Computed values

compound, system, functional, total net Bader charge summed over the adsorbate atoms [e], change in surface work function after adsorption [eV], highest-frequency harmonic mode of the adsorbate [cm^-1]
NH2 adsorbed on Ru(0001) precovered with 1.9 (MeCp) per nm², 1.59 nm² cell, rev-vdW-DF2, -0.37, -0.16, 3411